A gallium-on-carbon substitution in 3C-silicon carbide (defect charge +2, spin magnetic moment 3 μ_B) was studied in HSE (remark: its small supercell probably lowers the symmetry; from a small supercell, whose images affect the defect strongly), where its radial distance R of the 4 nearest Si atoms from Ga equals 2.25 angstrom and its radial force constant k_r between Ga and each of its 4 nearest Si neighbours equals 11.4 eV/Å².